Computed values

Nd3GeTe2 (Fddd, No. 70); r2SCAN+rVV10; atomic volume: 30.7 Å³ per atom